[LDA] Ge2SeTe in No. 26, sheet, number of layers: 2 (remark: doubtful: the cells may differ in a second way, such as a distortion that only some of them made, so their differences needn't come from the stated change): ionisation energy = 4.46 eV
[PBE+D2] GeS2 in No. 137, sheet, number of layers: 4: ionisation energy = 5.63 eV